Computed values

## MoNd3O7 in P212121, orthorhombic
HSE06 results
remark: 4f levels left out
theoretical minimum direct band gap: 2.15 eV
theoretical E_gap with SO coupling: 1.95 eV

## ZnLa2O4 in Pnma, orthorhombic, Si_i defect
r2SCAN results
relaxation volume Ω_rel of an interstitial silicon atom: 5.6 Å³
change in total magnetic moment of the cell on adding one Si atom: 0.00 Bohr magnetons